DFT results

[PBEsol on HSE06 geometries] silicon, substitutional Pt, charge -1, spin 1/2, about C1 symmetry, nucleus: Si with 4 Si at 2.34 to 2.36 Å, 3.86 Å from the atom with the most spin (remark: not the lowest state that a search found; the ground state is unsure; the isotropic part lacks core polarization): isotropic hyperfine interaction with the ²⁹Si nucleus = -22.1 MHz, ²⁹Si anisotropic HFCC A_aniso (A∥ = A_iso + 2A_aniso) = -2.35 MHz
[r2SCAN on HSE06 geometries] zinc-blende SiGe (F-43m), P on Ge's site next to a vacancy of Si, an ordered alloy, charge -2, spin 1/2, about Cs symmetry, nucleus: Si with 4 Ge at 2.40 to 2.42 Å, 6.32 Å from the atom with the most spin, mean of 2 alike (remark: the isotropic part lacks core polarization): isotropic hyperfine interaction with the ²⁹Si nucleus = -15.2 MHz, ²⁹Si anisotropic HFCC A_aniso (A∥ = A_iso + 2A_aniso) = -2.42 MHz
[PBEsol on HSE06 geometries] β-silicon nitride (P6_3/m), substitutional Y impurity at the Si site, charge -2, spin 1/2, about Cs symmetry, nucleus: Si with 4 N at 1.72 to 1.73 Å, 7.39 Å from the atom with the most spin (remark: this charge is never the stable one; the isotropic part lacks core polarization): isotropic hyperfine interaction with the ²⁹Si nucleus = -14.7 MHz, ²⁹Si anisotropic HFCC A_aniso (A∥ = A_iso + 2A_aniso) = -0.62 MHz
[r2SCAN on HSE06 geometries] disilicon dinitride oxide (Cmc2_1), vacant Si site, charge -3, spin 1/2, about C1 symmetry, nucleus: Si with 1 O at 1.63 Å and 3 N at 1.65 to 1.74 Å, 1.65 Å from the atom with the most spin (remark: the isotropic part lacks core polarization): isotropic hyperfine interaction with the ²⁹Si nucleus = 31.2 MHz, ²⁹Si anisotropic HFCC A_aniso (A∥ = A_iso + 2A_aniso) = -1.52 MHz
[HSE06] α-quartz silica (P3_221), substitutional Ge impurity at the Si site neighboring F in an interstitial position, charge 0, spin 1/2, about C1 symmetry, nucleus: Si with 4 O at 1.61 to 1.62 Å, 4.29 Å from the atom with the most spin (remark: HSE06, which gave the structure, may spread the hole too far; the isotropic part lacks core polarization): isotropic hyperfine interaction with the ²⁹Si nucleus = 0.91 MHz, ²⁹Si anisotropic HFCC A_aniso (A∥ = A_iso + 2A_aniso) = -0.13 MHz
[HSE06] 4H-silicon carbide, substitutional N impurity at the C site neighboring a vacant Si site, 4H polytype, charge -2, spin 1/2, on the hexagonal site of C and the quasi-cubic site of Si, about C1 symmetry, nucleus: Si with 4 C at 1.83 to 1.90 Å, 1.83 Å from the atom with the most spin, the lower in isotropic coupling's size of 2 such (remark: the isotropic part lacks core polarization): isotropic hyperfine interaction with the ²⁹Si nucleus = 32.0 MHz, ²⁹Si anisotropic HFCC A_aniso (A∥ = A_iso + 2A_aniso) = 0.90 MHz